Q: What does HSE06+rVV10 on r2SCAN+rVV10 geometries give for one Ca atom on free-standing graphene with a Stone-Wales defect (remark: the same calculation in r2SCAN+rVV10 missed its lab check)?
A: The binding energy at the most stable site, relative to the free atom (positive = bound) is 2.03 eV, the saddle-point energy for passing through, measured from the free-atom limit is 6.59 eV, the relative energy of the deepest site (zero: adatom on pristine sheet) is -1.13 eV and the relative energy of the pass-through transition state (zero: adatom on pristine sheet) is 7.50 eV.